r²SCAN gives a Ga atom (bonded to 4 O at 1.82 to 1.92 Å) (the lower in coupling of 2 such) in amorphous Ga-Zn-O with Ga:Zn = 2:1 (defect-free quenched configuration #7) (remark: such values missed their lab check; a learned potential made the glass) a gallium-71 quadrupolar coupling C_Q of -14.9 MHz and an EFG tensor asymmetry of 0.28.